1. F5GaHg (#15): G₀W₀@r2SCAN, before the exciton calculated QP gap E_g (G₀W₀, no e–h interaction) 6.01 eV
2. STAS (Al3O14Si2Sr3Ta): G₀W₀@r2SCAN, before the exciton calculated QP gap E_g (G₀W₀, no e–h interaction) 7.53 eV
3. As2BaSi2 (#105): G₀W₀@r2SCAN, before the exciton calculated QP gap E_g (G₀W₀, no e–h interaction) 1.02 eV
4. magnesium tetraborate (MgB4O7) (#178): G₀W₀@r2SCAN, before the exciton calculated QP gap E_g (G₀W₀, no e–h interaction) 10.75 eV
5. Ba2PdTeO6 (I4/m): G₀W₀@r2SCAN, before the exciton calculated QP gap E_g (G₀W₀, no e–h interaction) 2.05 eV
6. scandium niobate (ScNbO4) (#109): G₀W₀@r2SCAN, before the exciton calculated QP gap E_g (G₀W₀, no e–h interaction) 4.37 eV
7. HfLiMgNbO6 (#146): G₀W₀@r2SCAN, before the exciton calculated QP gap E_g (G₀W₀, no e–h interaction) 5.96 eV
8. BaF5Tl (#62): G₀W₀@r2SCAN, before the exciton calculated QP gap E_g (G₀W₀, no e–h interaction) 5.82 eV
9. BeB2O4 (I-42d): G₀W₀@r2SCAN, before the exciton calculated QP gap E_g (G₀W₀, no e–h interaction) 11.09 eV
10. rubidium niobate (RbNbO3) (#99): G₀W₀@r2SCAN, before the exciton calculated QP gap E_g (G₀W₀, no e–h interaction) 3.43 eV
11. GaInS3 (#36): G₀W₀@r2SCAN, before the exciton calculated QP gap E_g (G₀W₀, no e–h interaction) 3.02 eV
12. quartz-type BPO4 (P3121): G₀W₀@r2SCAN, before the exciton calculated QP gap E_g (G₀W₀, no e–h interaction) 11.23 eV
13. LiInSnP2S (Pca21): G₀W₀@r2SCAN, before the exciton calculated QP gap E_g (G₀W₀, no e–h interaction) 2.42 eV
14. FNbO3Sn (#9): G₀W₀@r2SCAN, before the exciton calculated QP gap E_g (G₀W₀, no e–h interaction) 4.11 eV
15. BeMg2N6Si3 (#33): G₀W₀@r2SCAN, before the exciton calculated QP gap E_g (G₀W₀, no e–h interaction) 6.77 eV
16. BC2KO6 (#5): G₀W₀@r2SCAN, before the exciton calculated QP gap E_g (G₀W₀, no e–h interaction) 9.53 eV